First-principles data

Formula; Symmetry; Functional; Result
triclinic MnKP₂Se₇; P1; r2SCAN+rVV10; DOS at the Fermi level 0.094 per eV per atom
hexagonal TiZrAs₂; P6₃mc; r²SCAN; "CIELAB lightness L* 74; a* 1; CIELAB b* 5; metric chroma C*_ab 6"
Sb2OTe2; C2/m; r2SCAN+rVV10; "Sb 5s electron count per atom (filled states) 1.8; normalized first moment of the occupied Sb 5s projected density of states about the VBM -8.37 eV; Sb 5p electron count per atom (filled states) 2.3; normalized first moment of the occupied Sb 5p projected density of states about the VBM -3.74 eV; O 2p electron count per atom (filled states) 5.0; normalized first moment of the occupied O 2p projected density of states about the VBM -4.47 eV"
tetragonal Ru₁₀Nb₅TiB₄; P4/m; r²SCAN; "modulus of rigidity (G) 158 GPa; E-modulus 399 GPa; Poisson's ratio 0.27; ρ 9.92 g cm⁻³; incompressibility K 284 GPa; universal anisotropic index 0.03"
La2Ni3AgSb4; P-4m2; r²SCAN; mean imaginary part of the interband dielectric function from 800 to 2500 nm 29
monoclinic Y₆P₂Te₃Se; C2/m; r2SCAN+rVV10; DOS at the Fermi level 0.32 per eV per atom
AgAu8Ga6; R-3; r²SCAN; atomic volume 19 Å³/atom
La2Au3GaAl4; P-4m2; r²SCAN; worst-axis ρ_0λ 32.6 ×10⁻¹⁶ Ω m²
monoclinic AuLa₄Te₂Se; P2/m; r2SCAN+rVV10; "EFG V_zz (Se) 1.20 ×10²¹ V/m²; Se-site field-gradient asymmetry parameter 0.68"
orthorhombic Au₃CaBa; Cmcm; r²SCAN; "smallest gold–gold separation d_min 2.80 Å; Ca–Au nearest-neighbor distance 3.03 Å; Ba–Au nearest-neighbor distance 3.39 Å"
monoclinic C₄H₁₂AlN; P2₁/c; r2SCAN+rVV10; "electron effective mass m_n* (density of states) 4.4 m₀; conduction-band effective DOS at 300 K 2.3e+20 cm⁻³; CB1–CB2 separation 0.00 eV; effective hole mass 2.4 m₀; valence band DOS mass 4.7 m₀; VB effective density of states at 300 K 2.5e+20 cm⁻³"
tetragonal Al₈CoZn₃O₁₆; P-4m2; HSE06; magnitude of the largest Co magnetic moment within atomic spheres 2.51 μB